Computed values

Task: estimate the LAK on r²SCAN geometries result for an O atom (neighbours In at 2.19 Å (which has 4 O), In at 2.21 Å (5 O), In at 2.26 Å (6 O), In at 2.35 Å (4 O); 2.92 Å from the defect) at an O vacancy (charge +1; the missing O was bonded to 1 In, 1 Ga and 1 Zn; nearest metals In at 1.5 Å, Zn at 2.1 Å, Zn at 2.8 Å, Ga at 3.2 Å and Ga at 3.4 Å) in a-In–Ga–Zn–O with cation ratio In:Ga:Zn = 4:2:3 (remark: a learned potential made the glass; this form is never the stable one in HSE06).
Answer: site-projected s spin magnetisation (PAW sphere) 0.008 electrons and spin-up minus spin-down p occupancy of the atom's PAW sphere 0.056 electrons

Q: What does r²SCAN give for a Ga atom (neighbours O at 1.79, 1.83 and 1.89 Å; H at 1.65 Å; nearest metal Ga at 3.17 Å; 1.65 Å from the defect) at an O vacancy holding one H (charge 0; as H on metal; the missing O was bonded to 2 Ga and 1 Zn; nearest metals Ga at 1.7 Å, Ga at 2.0 Å, Zn at 2.2 Å, Ga at 3.3 Å and Ga at 3.3 Å) in a-In–Ga–Zn–O with cation ratio In:Ga:Zn = 1:4:1 (remark: a learned potential made the glass; it may ionize in a larger cell; this form is never the stable one in HSE06)?
A: The site-projected s spin magnetisation (PAW sphere) is 0.036 electrons, the spin-up minus spin-down p occupancy of the atom's PAW sphere is 0.052 electrons and the on-site d spin population (PAW sphere) is 0.008 electrons.

Q: What does HSE06 on r²SCAN geometries give for a Ga atom (neighbours O at 1.84, 1.86, 1.87 and 1.88 Å; nearest metal Zn at 2.97 Å; 4.47 Å from the defect) at an O vacancy (charge +1; the missing O was bonded to 1 Ga and 2 Zn; nearest metals Ga at 1.6 Å, Zn at 2.0 Å, Zn at 2.4 Å, Ga at 2.7 Å and Ga at 2.7 Å) in amorphous InGaZnO4 (cooled at 270 K/ps) (remark: a learned potential made the glass; this form is never the stable one in HSE06)?
A: The site-projected s spin magnetisation (PAW sphere) is 0.004 electrons, the spin-up minus spin-down p occupancy of the atom's PAW sphere is 0.004 electrons and the on-site d spin population (PAW sphere) is 0.001 electrons.

Q: What does LAK on r²SCAN geometries give for a Ga atom (neighbours O at 1.81, 1.81 and 1.81 Å; nearest metal Ga at 2.73 Å; 1.76 Å from the defect) at an O vacancy (charge +1; the missing O was bonded to 2 Ga and 1 Zn; nearest metals Ga at 1.6 Å, Ga at 1.8 Å, Zn at 2.5 Å, Ga at 3.4 Å and Zn at 3.5 Å) in a-In–Ga–Zn–O with cation ratio In:Ga:Zn = 1:3:6 (remark: a learned potential made the glass; this form is never the stable one in HSE06)?
A: The site-projected s spin magnetisation (PAW sphere) is 0.027 electrons, the spin-up minus spin-down p occupancy of the atom's PAW sphere is 0.073 electrons and the on-site d spin population (PAW sphere) is 0.015 electrons.

Q: What does LAK on r²SCAN geometries give for a Ga atom (neighbours O at 1.84, 1.86, 1.87 and 1.89 Å; nearest metal Ga at 3.08 Å; 4.4 Å from the defect) at an O vacancy (charge +1; the missing O was bonded to 1 In and 2 Ga; nearest metals Ga at 1.6 Å, Ga at 1.7 Å, In at 2.6 Å, Ga at 3.3 Å and In at 3.7 Å) in amorphous In-Ga oxide (In:Ga = 1:5) (remark: a learned potential made the glass; this form is never the stable one in HSE06)?
A: The site-projected s spin magnetisation (PAW sphere) is 0.004 electrons, the spin-up minus spin-down p occupancy of the atom's PAW sphere is 0.005 electrons and the on-site d spin population (PAW sphere) is 0.001 electrons.

Q: What does HSE06 on r²SCAN geometries give for an H atom (neighbours Ga at 1.61 Å (which has 3 O); nearest O at 2.63 and 2.90 Å) at an O vacancy holding one H (charge 0; as H on metal; the missing O was bonded to 1 In, 1 Ga and 2 Zn; nearest metals Ga at 1.8 Å, Zn at 2.3 Å, In at 2.5 Å, Zn at 2.5 Å and Ga at 3.4 Å) in a-In–Ga–Zn–O with cation ratio In:Ga:Zn = 1:1:2 (remark: a learned potential made the glass; this form is never the stable one in HSE06)?
A: The site-projected s spin magnetisation (PAW sphere) is 0.010 electrons.

Q: What does LAK on r²SCAN geometries give for a Ga atom (neighbours O at 1.81, 1.84, 1.87 and 1.91 Å; nearest metal Zn at 2.77 Å; 4.71 Å from the defect) at an O vacancy (charge +1; the missing O was bonded to 2 Ga and 1 Zn; nearest metals Zn at 1.9 Å, Ga at 2.1 Å, Ga at 2.3 Å, Ga at 3.5 Å and Zn at 3.8 Å) in a-Ga-Zn-O (cation ratio Ga:Zn = 2:1) (remark: a learned potential made the glass; this form is never the stable one in HSE06)?
A: The site-projected s spin magnetisation (PAW sphere) is 0.002 electrons, the spin-up minus spin-down p occupancy of the atom's PAW sphere is 0.002 electrons and the on-site d spin population (PAW sphere) is 0.001 electrons.

Task: estimate the HSE06 on r²SCAN geometries result for an O atom (neighbours Ga at 1.80 Å (which has 3 O), Zn at 2.08 Å (5 O), Zn at 2.13 Å (4 O); 2.07 Å from the defect) at an O vacancy (charge +1; the missing O was bonded to 1 In, 1 Ga and 2 Zn; nearest metals Ga at 1.6 Å, In at 2.1 Å, Zn at 2.2 Å, Zn at 2.9 Å and Zn at 2.9 Å) in a-In–Ga–Zn–O with cation ratio In:Ga:Zn = 5:1:6 (remark: a learned potential made the glass; it may ionize in a larger cell; this form is never the stable one in HSE06).
Answer: site-projected s spin magnetisation (PAW sphere) 0.005 electrons and spin-up minus spin-down p occupancy of the atom's PAW sphere 0.083 electrons

Task: estimate the HSE06 on r²SCAN geometries result for an O atom (neighbours Ga at 1.83 Å (which has 5 O), Ga at 1.83 Å (3 O), Zn at 1.90 Å (4 O); 2.94 Å from the defect) at an O vacancy (charge +1; the missing O was bonded to 3 Ga; nearest metals Ga at 1.7 Å, Ga at 1.8 Å, Ga at 1.9 Å, Zn at 3.5 Å and Zn at 3.5 Å) in a-In–Ga–Zn–O with cation ratio In:Ga:Zn = 1:3:2 (remark: a learned potential made the glass; this form is never the stable one in HSE06).
Answer: site-projected s spin magnetisation (PAW sphere) 0.006 electrons and spin-up minus spin-down p occupancy of the atom's PAW sphere 0.047 electrons

Q: What does HSE06 on r²SCAN geometries give for a Ga atom (neighbours O at 1.86, 1.91, 1.91 and 1.92 Å; nearest metal Ga at 2.82 Å; 1.78 Å from the defect) at an O vacancy holding one H (charge 0; as H on metal; the missing O was bonded to 3 Ga; nearest metals Ga at 1.4 Å, Ga at 1.8 Å, Ga at 2.6 Å, Ga at 3.4 Å and Ga at 3.5 Å) in amorphous Ga2O3 (remark: a learned potential made the glass; this form is never the stable one in HSE06)?
A: The site-projected s spin magnetisation (PAW sphere) is 0.019 electrons, the spin-up minus spin-down p occupancy of the atom's PAW sphere is 0.036 electrons and the on-site d spin population (PAW sphere) is 0.021 electrons.

Q: What does HSE06 on r²SCAN geometries give for an In atom (neighbours O at 2.12, 2.14, 2.23 and 2.36 Å; H at 2.03 Å; nearest metal Ga at 2.90 Å; 1.84 Å from the defect) at an O vacancy holding one H (charge 0; as H on metal; the missing O was bonded to 1 In and 2 Ga; nearest metals In at 1.8 Å, Ga at 1.9 Å, Ga at 2.4 Å, Zn at 2.8 Å and In at 3.0 Å) in a-In–Ga–Zn–O with cation ratio In:Ga:Zn = 2:3:1 (remark: a learned potential made the glass; this form is never the stable one in HSE06)?
A: The site-projected s spin magnetisation (PAW sphere) is 0.040 electrons, the spin-up minus spin-down p occupancy of the atom's PAW sphere is 0.028 electrons and the on-site d spin population (PAW sphere) is 0.011 electrons.

Task: estimate the HSE06 on r²SCAN geometries result for an O atom (neighbours Zn at 1.97 Å (which has 4 O), In at 2.02 Å (4 O), In at 2.23 Å (6 O), In at 2.48 Å (6 O); 2.42 Å from the defect) at an O vacancy (charge +1; the missing O was bonded to 2 In and 2 Zn; nearest metals Zn at 1.8 Å, Zn at 1.9 Å, In at 2.0 Å, In at 2.4 Å and Ga at 3.7 Å) in a-In–Ga–Zn–O with cation ratio In:Ga:Zn = 2:1:1 (remark: a learned potential made the glass; it may ionize in a larger cell; this form is never the stable one in HSE06).
Answer: site-projected s spin magnetisation (PAW sphere) 0.006 electrons and spin-up minus spin-down p occupancy of the atom's PAW sphere 0.042 electrons

Task: estimate the r²SCAN result for a Ga atom (neighbours O at 1.81, 1.83, 1.86 and 1.91 Å; nearest metal Zn at 2.91 Å; 3.21 Å from the defect) at interstitial H (charge 0; as H on metal; nearest metals Zn at 1.7 Å, Zn at 1.9 Å, Zn at 2.9 Å, Zn at 3.0 Å and Ga at 3.1 Å) in amorphous Ga-Zn oxide (Ga:Zn = 1:2) (remark: a learned potential made the glass; this form is never the stable one in HSE06).
Answer: site-projected s spin magnetisation (PAW sphere) -0.002 electrons, spin-up minus spin-down p occupancy of the atom's PAW sphere -0.002 electrons and on-site d spin population (PAW sphere) 0.002 electrons

Q: What does r²SCAN give for a Ga atom (neighbours O at 1.81, 1.85, 1.93 and 1.97 Å; nearest metal Ga at 3.07 Å; 2.13 Å from the defect) at an O vacancy (charge +1; the missing O was bonded to 1 Ga and 3 Zn; nearest metals Zn at 1.9 Å, Zn at 2.0 Å, Zn at 2.1 Å, Ga at 2.1 Å and Ga at 3.2 Å) in a-Ga-Zn-O (cation ratio Ga:Zn = 1:1) (remark: a learned potential made the glass; this form is never the stable one in HSE06)?
A: The site-projected s spin magnetisation (PAW sphere) is 0.003 electrons, the spin-up minus spin-down p occupancy of the atom's PAW sphere is 0.002 electrons and the on-site d spin population (PAW sphere) is 0.002 electrons.

Task: estimate the LAK on r²SCAN geometries result for an In atom (neighbours O at 2.07, 2.07, 2.09, 2.12 and 2.50 Å; nearest metal Zn at 3.13 Å; 3.57 Å from the defect) at interstitial H (charge 0; as H on metal; nearest metals Zn at 1.7 Å, Zn at 1.7 Å, Zn at 2.6 Å, Zn at 2.8 Å and Zn at 2.9 Å) in a-In-Zn-O (cation ratio In:Zn = 1:5) (remark: a learned potential made the glass; this form is never the stable one in HSE06).
Answer: site-projected s spin magnetisation (PAW sphere) -0.001 electrons, spin-up minus spin-down p occupancy of the atom's PAW sphere -0.002 electrons and on-site d spin population (PAW sphere) 0.001 electrons

Q: What does r²SCAN give for an O atom (neighbours Ga at 1.91 Å (which has 3 O), Zn at 1.95 Å (4 O), Ga at 1.96 Å (5 O), Zn at 2.04 Å (4 O); 2.73 Å from the defect) at an O vacancy (charge +1; the missing O was bonded to 1 In, 1 Ga and 1 Zn; nearest metals Ga at 2.0 Å, Zn at 2.2 Å, In at 2.3 Å, In at 2.9 Å and Zn at 3.2 Å) in a-In–Ga–Zn–O with cation ratio In:Ga:Zn = 2:1:3 (remark: a learned potential made the glass; this form is never the stable one in HSE06)?
A: The site-projected s spin magnetisation (PAW sphere) is 0.005 electrons and the spin-up minus spin-down p occupancy of the atom's PAW sphere is 0.042 electrons.